formula & space group & case & theory & remark & result & measured \\
\hline
HfNbCN & R3m & Ta substituting for Nb, 1 in 7 & GGA-PBE & doubtful: it includes the strain energy of another functional's geometry & substitution energy -0.06 eV & - \\
TaW$_{3}$Mo & Fmm2 & - & PET-OMat-S (machine-learned potential) & - & bulk modulus 264 GPa & - \\
fcc ruthenium & - & Au$_{\mathrm{Ru}}$, 1 of 27 replaced & GGA-PBEsol & - & lattice constant a 3.779 Å; mean distance from the doped site to its 12 nearest neighbours 2.726 Å; change in volume per atom 0.893 % & - \\
Al$_{2}$Ir & P4/mmm & Ni$_{\mathrm{Ir}}$, 1 of 8 replaced & GGA-PBE & - & substitution energy 0.82 eV & - \\
ordered InP$_{0.5}$Sb$_{0.5}$ & P3m1 & (11$\bar{2}$0) face, 17.8 Å thin film & HSE06+D3(BJ) & - & ionization energy 4.82 eV & - \\
alpha-molybdenum trioxide & Pnma & isolated sheet, 2L & PBE0@PBE & - & electron affinity 6.01 eV & MoO3 (Pnma): electron affinity 6.4 eV \\
TiMo & Cmmm & (010) face, 9.2 Å thin film & SevenNet-l3i5 (machine-learned potential) & - & surface energy 1.87 J/m2 & - \\
RbK2B2Ta3O12 & Amm2, #38 & - & GGA-PBEsol & - & energy of mixing from K3B2Ta3O12 and Rb3B2Ta3O12 in the P-62m structure 0.348 meV/atom & - \\
ordered Hf$_{0.25}$Zr$_{0.5}$Ti$_{0.25}$Si & Pm & neutral V$_{\mathrm{Hf}}$, 32-atom supercell & r²SCAN & - & mean outward shift of the defect site's first shell of neighbours -0.049 Å; largest shift of a host atom 0.079 Å & - \\
BaSeS & Cc & (010) surface, 7.4 Å film & PBE0@PBE & - & electron affinity 2.08 eV & - \\
La4P3N & Pm-3m & - & GGA-PBE & - & highest zone-centre vibration of the computed cell 236.4 cm⁻¹ & - \\
ordered Sc$_{0.75}$In$_{0.25}$N & C2/m & Sn$_{\mathrm{In}}$, 1 of 6 replaced & PET-OMAD-S (machine-learned potential) & - & substitution energy 0.04 eV & - \\
IrAl$_{3}$ & P6$_{3}$/mmc & - & LDA & - & density of states within about 0.4 eV of the Fermi level 0.230 states/eV per atom & - \\
Pt$_{2}$Si$_{3}$ & P6$_{3}$/mmc & (0001) face, 12.1 Å thin film & GGA-PBE & - & mean distance to the nearest neighbour 2.450 Å; distance between the film's outermost nuclei 10.11 Å; shortest distance between two atoms 2.367 Å & - \\
GaAl$_{5}$PSb$_{2}$As$_{3}$ & Pm & - & vdW-DF-C09 & doubtful: it includes the strain energy of another functional's geometry & formation energy -0.33 eV/atom & - \\
fcc palladium & - & neutral N$_{\mathrm{i}}$, 27-atom supercell & PW91 & doubtful & density of states within about 0.4 eV of the Fermi level 1.324 states/eV per atom & - \\
GaAlNAs & R3m & (11$\bar{2}$0) face, 3.5 Å thin film & GGA-PBEsol & - & surface energy 0.27 J/m2 & - \\
Ba$_{2}$CaHf$_{2}$ZrO$_{9}$ & Amm2 & - & GGA-PBE & doubtful & hole mass (harmonic mean over directions) 1.323 m_e & - \\
Ta$_{2}$NbWO$_{8}$ & Pmmm & - & r²SCAN & - & mean distance from W to its 6 nearest neighbours 2.032 Å & - \\
CsRbPt$_{3}$S$_{4}$ & Fmm2 & (110) face, 11.0 Å thin film & GGA-PBE & - & work function 4.00 eV & - \\
Li$_{2}$CuMoWO$_{8}$ & P1 & - & PBE+U & - & largest spin moment on one atom 0.713 μB & - \\
Na$_{2}$Sr$_{2}$CS & P$\bar{6}$ & - & GGA-PBEsol & - & lattice constant a 7.211 Å; lattice constant c 8.594 Å & - \\
ordered Hf$_{0.5}$Zr$_{0.5}$S$_{2}$ & P2/m & Bi$_{\mathrm{Hf}}$, 1 of 4 replaced & PBE+D3(BJ) & - & substitution energy 4.82 eV & - \\
3C-aluminum nitride & - & (110) face, 7.7 Å thin film & r²SCAN & - & surface energy 2.55 J/m2 & - \\